Calculations on Rh(CH2CHCH2)(CO)2_ads → Rh(CH2CHCH2)(CO)_ads + CO_ads on the Rh(211) slab (areal density of preadsorbed CO = 7.5 nm⁻²) (1.07 nm² cell) with harmonic transition-state theory on RPBE//rev-vdW-DF2 (remark: the layer rearranges into a higher form than its reference, and a lower one may exist; may be too fast, as any rise to the separated fragments isn't counted; the reactant is unbound in this method, so this means little) yield a lg(k_fwd/s⁻¹) at 200 °C of 5.2, a lg(k_fwd/s⁻¹) at 300 °C of 6.6 and a lg(k_fwd/s⁻¹) at 400 °C of 7.5.
Calculations on *Ni(CH2CHCH2)2 decomposition to *Ni(CH2CHCH2) + *CH2CHCH2 over the Si-terminated (111) facet of NiSi2 already covered by 7.8 Cl adatoms per nm² (1.15 nm² cell) with harmonic transition-state theory on rev-vdW-DF2 (remark: this method missed its lab check on clean surfaces' barriers; it may split as it lands; the surface itself rearranges; the layer rearranges into a higher form than its reference, and a lower one may exist; may be too fast, as any rise to the separated fragments isn't counted) yield a lg(k_fwd/s⁻¹) at 200 °C of -0.1, a lg(k_fwd/s⁻¹) at 300 °C of 1.9 and a lg(k_fwd/s⁻¹) at 400 °C of 3.3.
With harmonic transition-state theory on r2SCAN+rVV10//rev-vdW-DF2, we obtain for the reaction Pt(CH2CHCH2)2* → Pt(CH2CHCH2)(CH2CHCH)* + H* on Si-terminated PtSi(011) (axes b < a < c) precovered with 3.8 CH2CHCH2 per nm² (1.58 nm² cell) (remark: the same calculation in rev-vdW-DF2 missed its lab check on clean surfaces' barriers; the layer rearranges into a higher form than its reference, and a lower one may exist; may be too fast, as any rise to the separated fragments isn't counted) a lg(k_fwd/s⁻¹) at 200 °C of -4.9, a lg(k_fwd/s⁻¹) at 300 °C of -1.7 and a lg(k_fwd/s⁻¹) at 400 °C of 0.5.
With harmonic transition-state theory on RPBE//rev-vdW-DF2, we obtain for CCHCHCHCC(ads) → CCHCHCHC(ads) + C(ads) on Pt(111) a lg(k_fwd/s⁻¹) at 200 °C of -0.2, a lg(k_fwd/s⁻¹) at 300 °C of 2.1, a lg(k_fwd/s⁻¹) at 400 °C of 3.7 and a log10(k_rev/s⁻¹) at 300 °C, per site at unit coverages of -0.2.